Computed values

With DFT (r2SCAN), we obtain for Ru3Al2B2 in Cmmm a mean Bader charge (Ru) of -1.23 e, a mean Bader charge (Al) of 2.13 e and a mean Bader charge (B) of -0.28 e.
Calculations on PtGa in P213 with DFT (r2SCAN) yield a reflectance (450 nm) of 51 %, a reflectance (550 nm) of 54 %, a reflectance (633 nm) of 46 % and a reflectance (650 nm) of 47 %.
Calculations on K3PmSm2O6 in C2/m with DFT (r2SCAN) yield a nearest neighbours (Sm–O) of 2.37 Å, a nearest neighbours (Pm–O) of 2.39 Å and a nearest neighbours (K–O) of 2.81 Å.
With DFT (r2SCAN), we obtain for CaAg2 in Fd-3m an interband ε2 (0.5 eV) of 150, an interband ε2 (0.75 eV) of 42, an interband ε2 (1 eV) of 13, an interband ε2 (1.25 eV) of 6.6, an interband ε2 (1.5 eV) of 5.0 and an interband ε2 (2 eV) of 3.2.
Calculations on C13H16N2O5 in P-1 with r²SCAN+rVV10 shifted to the HSE06 gap yield a refractive index at 589 nm (nearly perpendicular to the bc plane) of 1.60, a refractive index at 589 nm (at 41° from b) of 1.81 and a refractive index at 589 nm (at 32° from c) of 1.93.
With r²SCAN+rVV10, we obtain for LiTlOsBr6 in P-31c a formation energy of -0.7 eV per atom.
With r²SCAN+rVV10, we obtain for C11H9FN2O2 in P-1 a hole mass (at 4° from a) of 2.6 m_e, a hole mass (at 11° from b) of 8.2 m_e and a hole mass (at 9° from the normal to the ab plane) of 12 m_e.
With r²SCAN+U shifted to the HSE06 gap, we obtain for Li2MnP2O7 in P21/c a refractive index at long wavelengths of 1.61, an electronic permittivity of 2.60, a refractive index at 589 nm of 1.62, a birefringence at long wavelengths of 0.003, a birefringence at 589 nm of 0.003 and a Abbe number of 76.
With DFT (r2SCAN), we obtain for FrKN4 in I41/amd a magnetisation of 0.13 T and a spin polarisation at Fermi level of 67 %.
With DFT (r2SCAN), we obtain for K2Re3Se6 in C2/c an electron density of states mass of 2.2 m_e, an effective density of conduction states at 300 K of 8e+19 per cm³, a distance to the next conduction band of 0.18 eV, a hole mass of 1.6 m_e, a hole density of states mass of 2.6 m_e and an effective density of valence states at 300 K of 1.1e+20 per cm³.
Calculations on MnPdZn2 in I4/mmm with DFT (r2SCAN) yield a shear modulus of 52.0 GPa, a Young's modulus of 137 GPa, a Poisson ratio of 0.32, a density of 8.54 g/cm³, a hydrostatic bulk modulus of 125 GPa and a universal anisotropy index of 1.7.
Calculations on Ca2RhIrZn in Imm2 with DFT (r2SCAN) yield an elastic constant (C44) of 26.4 GPa, an elastic constant (C55) of 49.8 GPa and an elastic constant (C66) of 32.9 GPa.